Computed values

orthorhombic GaAl5Sb6 (No. 21); r2SCAN; bulk modulus 56 GPa
Rb2CaCl4 (I4/mmm); vdW-DF-cx; C13 10.85 GPa; C33 47.30 GPa; C44 6.97 GPa; ν (Hill average) 0.294; polycrystalline longitudinal elastic wave velocity vl 3.886 km/s; transverse wave speed cT in a polycrystalline solid 2.098 km/s